According to DD-r²SCAN, Zr_Ga–Vac_O in β-gallium(III) oxide (C2/m, #12) (CN(Ga site) = 6 O at 2.00 Å on average, CN(O site) = 3 Ga at 1.87 Å on average, total moment 0 μ_B in the +1 charge state and 1 μ_B in the 0 charge state) (remark: the pair isn't bound at some charges) has a generalized coordinate change ΔQ, charge states +1/0 of 4.21 amu^½ Å and a largest atomic displacement between the +1 and 0 charge states of 0.34 Å.

At the HSE06 on r²SCAN geometries level, an O atom (bonded to 2 In, 1 Ga and 1 Zn; 3.73 Å from the defect) at an O vacancy (charge 0; the missing O was bonded to 3 In and 1 Ga; nearest metals In at 1.9 Å, In at 2.1 Å, In at 2.3 Å, Ga at 2.9 Å and Zn at 3.3 Å) in a-InGaZnO (In:Ga:Zn = 3:1:2) (remark: such values missed their lab check; a learned potential made the glass; the sign means little, as η is near 1) shows a ¹⁷O QCC (C_Q) of -0.96 MHz.

According to RPBE//rev-vdW-DF2, cyclo[C(CH3)N(CH3)SiHN(CH3)]* + * → cyclo[C(CH3)N(CH3)SiN(CH3)]* + H* over Ni(111) (remark: the barrier may be far too high, as the top wasn't joined to the reactant; no saddle, as the path falls straight to the products) has an energy barrier of the proposed pathway from the adsorbed reactant of 0.50 eV.

According to LAK on r²SCAN geometries, an O atom (bonded to 2 In and 1 Zn; 3.43 Å from the defect) at an O vacancy holding two H (charge 0; as two H on metals; the missing O was bonded to 1 In, 1 Ga and 2 Zn; nearest metals Ga at 1.6 Å, Zn at 1.9 Å, In at 2.5 Å, Zn at 2.7 Å and Zn at 3.4 Å) in a-InGaZnO (In:Ga:Zn = 4:2:3) (remark: such values missed their lab check; a learned potential made the glass) has a ¹⁷O QCC (C_Q) of 4.90 MHz.